Simulation summary

r²SCAN run on Mg₂PdSi [#194] finished: interband ε_2 averaged over 800–2500 nm = 11
r2SCAN+U run on BaDy₂CuO₅ [#62] finished: principal EFG component V_zz at the Ba site = 11.5 ×10²¹ V/m², Ba-site field-gradient asymmetry parameter = 0.01, absolute value of eQV_zz/h at the barium nucleus = 65.9 MHz, position of the highest-frequency peak in the barium NQR spectrum = 33.0 MHz, principal EFG component V_zz at the Cu site = -13.6 ×10²¹ V/m², Cu-site field-gradient asymmetry parameter = 0.02